At the r²SCAN level, RhTa4Si (P4/mcc) shows an interband contribution to ε2 at 0.5 eV of 74, an interband contribution to ε2 at 0.75 eV of 53, an interband contribution to ε2 at 1 eV of 40, an interband contribution to ε2 at 1.25 eV of 36, an interband contribution to ε2 at 1.5 eV of 31 and an interband contribution to ε2 at 2 eV of 24.
According to r²SCAN, Ti6ZnN4 (Cmcm) has an interband contribution to ε2 at 3 eV of 12 and an interband contribution to ε2 at 5 eV of 7.4.
According to r²SCAN, Pt5SiSb (P4/mmm) has an interband contribution to ε2 at 3 eV of 18 and an interband contribution to ε2 at 5 eV of 8.1.
At the r²SCAN level, GaAu5Sr (I-4m2) shows an interband contribution to ε2 at 0.5 eV of 71, an interband contribution to ε2 at 0.75 eV of 71, an interband contribution to ε2 at 1 eV of 43, an interband contribution to ε2 at 1.25 eV of 31, an interband contribution to ε2 at 1.5 eV of 24 and an interband contribution to ε2 at 2 eV of 21.